{"compound": "amorphous SiO2 with 4.1 OH per nm²", "system": "C atom (in a molecule with no bond to the surface; bonded to 3 H and Si; one of 3 alike) of intact adsorbed trimethyl(pyrrolidino)silane, coverage 0.69 per nm²", "method": "r2SCAN+rVV10", "remark": "one small patch, and a learned potential made the glass; the surface is metastable, as it has a lower form; at best metastable, as a reacted form is lower", "bond length C-H [Å]": 1.09, "bond length C-Si [Å]": 1.87, "height above the adsorbate-free surface's top heavy atom [Å]": 3.4}
{"compound": "a-InGaZnO4 cooled at a rate of 270 × 10¹² K/s", "system": "H atom (neighbours Ga at 1.56 Å (which has 3 O); nearest O at 2.76 and 2.79 Å) at an O vacancy holding one H (charge 0; as H on metal; the missing O was bonded to 1 In, 1 Ga and 2 Zn; nearest metals Ga at 1.9 Å, Zn at 2.4 Å, Zn at 2.5 Å, In at 2.9 Å and Ga at 3.4 Å)", "method": "LAK on r2SCAN geometries", "remark": "a learned potential made the glass; this form is never the stable one in HSE06", "net s spin on the atom (in its PAW sphere) [electrons]": 0.001}
{"compound": "monoclinic hafnia", "space_group": "P21/c", "system": "Ir on the Hf site (IrHf), spin-polarized, total moment 0 μB at charge state -5 and 1 μB at charge state -6, not the lowest-energy structure but a metastable one at charge state -5", "method": "HISS", "remark": "the same atoms are lower as another defect; an unsure charge correction; this method missed its lab check", "transition level above valence band (-5/-6) [eV]": 6.31, "transition level below conduction band (-5/-6) [eV]": 0.26}